Simulation summary

According to r²SCAN, the 119Sn Mössbauer spectrum of monoclinic SnFe10Ba3O20 (C2/m, No. 12) has a Sn IS vs. CaSnO3 or SnO2 of 0.20 mm/s, a quadrupolar splitting for Sn of 0.82 mm/s, a tin electric field gradient (V_zz) of -9.93 ×10²¹ V/m² and a Sn-site field-gradient asymmetry parameter of 0.04.

According to r2SCAN+rVV10, the 119Sn Mössbauer spectrum of CsK2Sn2Cl7 (Imm2) has a Sn IS vs. CaSnO3 or SnO2 of 3.85 mm/s, a quadrupolar splitting for Sn of 1.07 mm/s, a tin electric field gradient (V_zz) of -12.5 ×10²¹ V/m² and a Sn-site field-gradient asymmetry parameter of 0.46.

According to r²SCAN, the 119Sn Mössbauer spectrum of orthorhombic SnCu5Pt6 (Immm, No. 71) has a Sn IS vs. CaSnO3 or SnO2 of 1.22 mm/s, a quadrupolar splitting for Sn of 0.51 mm/s, a tin electric field gradient (V_zz) of -5.92 ×10²¹ V/m² and a Sn-site field-gradient asymmetry parameter of 0.54.

At the r²SCAN level, the 119Sn Mössbauer spectrum of monoclinic Sn2NiF6 (C2/c, No. 15) shows a Sn IS vs. CaSnO3 or SnO2 of 3.81 mm/s, a quadrupolar splitting for Sn of 1.62 mm/s, a tin electric field gradient (V_zz) of -19.0 ×10²¹ V/m² and a Sn-site field-gradient asymmetry parameter of 0.45.

According to r²SCAN, the 119Sn Mössbauer spectrum of tetragonal SnZn3Ni4 (I4/mmm, No. 139) has a Sn IS vs. CaSnO3 or SnO2 of 1.31 mm/s, a quadrupolar splitting for Sn of 0.34 mm/s, a tin electric field gradient (V_zz) of -4.05 ×10²¹ V/m² and a Sn-site field-gradient asymmetry parameter of 0.00.

At the r2SCAN+rVV10 level, the 119Sn Mössbauer spectrum of monoclinic SnScRbTe3 (P21/m, No. 11) shows a Sn IS vs. CaSnO3 or SnO2 of 2.79 mm/s, a quadrupolar splitting for Sn of 0.71 mm/s, a tin electric field gradient (V_zz) of -8.34 ×10²¹ V/m² and a Sn-site field-gradient asymmetry parameter of 0.41.

At the r²SCAN level, the 119Sn Mössbauer spectrum of tetragonal SnAu2Ca5 (I4/mcm, No. 140) shows a Sn IS vs. CaSnO3 or SnO2 of 1.87 mm/s, a quadrupolar splitting for Sn of -0.16 mm/s, a tin electric field gradient (V_zz) of 1.88 ×10²¹ V/m² and a Sn-site field-gradient asymmetry parameter of 0.00.

According to r²SCAN, the 119Sn Mössbauer spectrum of trigonal SnNiZnF6 (P312, No. 149) has a Sn IS vs. CaSnO3 or SnO2 of 4.59 mm/s, a quadrupolar splitting for Sn of 0.17 mm/s, a tin electric field gradient (V_zz) of -2.02 ×10²¹ V/m² and a Sn-site field-gradient asymmetry parameter of 0.01.

At the r²SCAN level, the 119Sn Mössbauer spectrum of monoclinic Sn2Ba8Ge (C2/m, No. 12) shows a Sn IS vs. CaSnO3 or SnO2 of 1.93 mm/s, a quadrupolar splitting for Sn of -0.61 mm/s, a tin electric field gradient (V_zz) of 6.69 ×10²¹ V/m² and a Sn-site field-gradient asymmetry parameter of 0.77.

According to r²SCAN, the 119Sn Mössbauer spectrum of monoclinic Sn2GaAu6 (C2/m, No. 12) has a Sn IS vs. CaSnO3 or SnO2 of 2.39 mm/s, a quadrupolar splitting for Sn of 0.58 mm/s, a tin electric field gradient (V_zz) of -6.88 ×10²¹ V/m² and a Sn-site field-gradient asymmetry parameter of 0.34.

According to r2SCAN+rVV10, the 119Sn Mössbauer spectrum of Y2SnSe (R-3m) has a Sn IS vs. CaSnO3 or SnO2 of 1.91 mm/s, a quadrupolar splitting for Sn of 0.23 mm/s, a tin electric field gradient (V_zz) of -2.79 ×10²¹ V/m² and a Sn-site field-gradient asymmetry parameter of 0.00.

At the r²SCAN level, the 119Sn Mössbauer spectrum of rhombohedral nickel stannate (NiSnO3) (R3c, No. 161) shows a Sn IS vs. CaSnO3 or SnO2 of 0.23 mm/s, a quadrupolar splitting for Sn of -0.25 mm/s, a tin electric field gradient (V_zz) of 2.96 ×10²¹ V/m² and a Sn-site field-gradient asymmetry parameter of 0.00.

At the r2SCAN+rVV10 level, the 119Sn Mössbauer spectrum of orthorhombic SnZnBa2Te5 (Cmc21, No. 36) shows a Sn IS vs. CaSnO3 or SnO2 of 2.40 mm/s and a quadrupolar splitting for Sn of 0.10 mm/s.

According to r2SCAN+rVV10, the 119Sn Mössbauer spectrum of orthorhombic SnHgAg2Te2S2 (Fmm2, No. 42) has a Sn IS vs. CaSnO3 or SnO2 of 1.72 mm/s, a quadrupolar splitting for Sn of 0.07 mm/s, a tin electric field gradient (V_zz) of -0.79 ×10²¹ V/m² and a Sn-site field-gradient asymmetry parameter of 0.32.

At the r2SCAN+rVV10 level, the 119Sn Mössbauer spectrum of monoclinic SnTlBr5 (C2/c, No. 15) shows a Sn IS vs. CaSnO3 or SnO2 of 1.15 mm/s, a quadrupolar splitting for Sn of -1.29 mm/s, a tin electric field gradient (V_zz) of 15.3 ×10²¹ V/m² and a Sn-site field-gradient asymmetry parameter of 0.36.

According to r2SCAN+rVV10, the 119Sn Mössbauer spectrum of orthorhombic SnBi2Te4 (Cmcm, No. 63) has a Sn IS vs. CaSnO3 or SnO2 of 3.50 mm/s, a quadrupolar splitting for Sn of -1.65 mm/s, a tin electric field gradient (V_zz) of 19.7 ×10²¹ V/m² and a Sn-site field-gradient asymmetry parameter of 0.19.

According to r²SCAN, the 119Sn Mössbauer spectrum of MgSnGeO5 (C2/c) has a Sn IS vs. CaSnO3 or SnO2 of 0.05 mm/s, a quadrupolar splitting for Sn of 0.82 mm/s, a tin electric field gradient (V_zz) of -8.92 ×10²¹ V/m² and a Sn-site field-gradient asymmetry parameter of 0.84.

At the r2SCAN+rVV10 level, the 119Sn Mössbauer spectrum of Y3SnSe6 (Cmc21) shows a Sn IS vs. CaSnO3 or SnO2 of 2.52 mm/s, a quadrupolar splitting for Sn of -0.40 mm/s, a tin electric field gradient (V_zz) of 4.61 ×10²¹ V/m² and a Sn-site field-gradient asymmetry parameter of 0.60.

At the r²SCAN level, the 119Sn Mössbauer spectrum of Ca2Ag3Sn (Fmmm) shows a Sn IS vs. CaSnO3 or SnO2 of 1.99 mm/s, a quadrupolar splitting for Sn of -1.15 mm/s, a tin electric field gradient (V_zz) of 13.8 ×10²¹ V/m² and a Sn-site field-gradient asymmetry parameter of 0.05.

According to r2SCAN+rVV10, the 119Sn Mössbauer spectrum of trigonal SnSb4Se7 (P-3m1, No. 164) has a Sn IS vs. CaSnO3 or SnO2 of 3.64 mm/s, a quadrupolar splitting for Sn of 0.04 mm/s, a tin electric field gradient (V_zz) of -0.52 ×10²¹ V/m² and a Sn-site field-gradient asymmetry parameter of 0.00.

According to r2SCAN+rVV10, the 119Sn Mössbauer spectrum of RbNa2Sn2Br7 (Imm2) has a Sn IS vs. CaSnO3 or SnO2 of 4.02 mm/s, a quadrupolar splitting for Sn of 0.12 mm/s, a tin electric field gradient (V_zz) of -1.46 ×10²¹ V/m² and a Sn-site field-gradient asymmetry parameter of 0.37.

According to r²SCAN, the 119Sn Mössbauer spectrum of orthorhombic SnEu (Cmcm, No. 63) has a Sn IS vs. CaSnO3 or SnO2 of 1.97 mm/s, a quadrupolar splitting for Sn of 1.50 mm/s, a tin electric field gradient (V_zz) of -17.3 ×10²¹ V/m² and a Sn-site field-gradient asymmetry parameter of 0.51.

At the r²SCAN level, the 119Sn Mössbauer spectrum of Cu2MnSn3S8 (R-3m) shows a Sn IS vs. CaSnO3 or SnO2 of 1.32 mm/s, a quadrupolar splitting for Sn of -0.40 mm/s, a tin electric field gradient (V_zz) of 4.85 ×10²¹ V/m² and a Sn-site field-gradient asymmetry parameter of 0.04.

At the r²SCAN level, the 119Sn Mössbauer spectrum of orthorhombic SnCoS (Pmn21, No. 31) shows a Sn IS vs. CaSnO3 or SnO2 of 2.21 mm/s, a quadrupolar splitting for Sn of 2.08 mm/s, a tin electric field gradient (V_zz) of -24.0 ×10²¹ V/m² and a Sn-site field-gradient asymmetry parameter of 0.52.

At the r²SCAN level, the 119Sn Mössbauer spectrum of orthorhombic SnAu3Ag4 (Immm, No. 71) shows a Sn IS vs. CaSnO3 or SnO2 of 2.27 mm/s, a quadrupolar splitting for Sn of 0.51 mm/s, a tin electric field gradient (V_zz) of -5.69 ×10²¹ V/m² and a Sn-site field-gradient asymmetry parameter of 0.73.

At the r²SCAN level, the 119Sn Mössbauer spectrum of tetragonal SnIn2Ag (P4/mmm, No. 123) shows a Sn IS vs. CaSnO3 or SnO2 of 2.92 mm/s, a quadrupolar splitting for Sn of -0.39 mm/s, a tin electric field gradient (V_zz) of 4.75 ×10²¹ V/m² and a Sn-site field-gradient asymmetry parameter of 0.00.

According to r²SCAN, the 119Sn Mössbauer spectrum of monoclinic SnAg3Sr (Cm, No. 8) has a Sn IS vs. CaSnO3 or SnO2 of 1.90 mm/s, a quadrupolar splitting for Sn of -0.60 mm/s, a tin electric field gradient (V_zz) of 6.96 ×10²¹ V/m² and a Sn-site field-gradient asymmetry parameter of 0.43.

At the r²SCAN level, the 119Sn Mössbauer spectrum of monoclinic SnGaMg4 (C2/m, No. 12) shows a Sn IS vs. CaSnO3 or SnO2 of 2.23 mm/s, a quadrupolar splitting for Sn of 0.78 mm/s, a tin electric field gradient (V_zz) of -9.02 ×10²¹ V/m² and a Sn-site field-gradient asymmetry parameter of 0.50.

According to r2SCAN+rVV10, the 119Sn Mössbauer spectrum of monoclinic (H3O)2SnF6·2H2O (P21/c, No. 14) has a Sn IS vs. CaSnO3 or SnO2 of -0.26 mm/s, a quadrupolar splitting for Sn of 0.51 mm/s, a tin electric field gradient (V_zz) of -5.83 ×10²¹ V/m² and a Sn-site field-gradient asymmetry parameter of 0.57.

According to r²SCAN, the 119Sn Mössbauer spectrum of orthorhombic SnPdCa (Pnma, No. 62) has a Sn IS vs. CaSnO3 or SnO2 of 1.83 mm/s, a quadrupolar splitting for Sn of -1.00 mm/s, a tin electric field gradient (V_zz) of 11.5 ×10²¹ V/m² and a Sn-site field-gradient asymmetry parameter of 0.57.

According to r2SCAN+rVV10, the 119Sn Mössbauer spectrum of monoclinic Sn2BaTl2S4 (C2/m, No. 12) has a Sn IS vs. CaSnO3 or SnO2 of 2.55 mm/s, a quadrupolar splitting for Sn of 1.03 mm/s, a tin electric field gradient (V_zz) of -12.3 ×10²¹ V/m² and a Sn-site field-gradient asymmetry parameter of 0.24.

At the r²SCAN level, the 119Sn Mössbauer spectrum of hexagonal SnAgPr (P63mc, No. 186) shows a Sn IS vs. CaSnO3 or SnO2 of 1.79 mm/s, a quadrupolar splitting for Sn of -0.46 mm/s, a tin electric field gradient (V_zz) of 5.54 ×10²¹ V/m² and a Sn-site field-gradient asymmetry parameter of 0.00.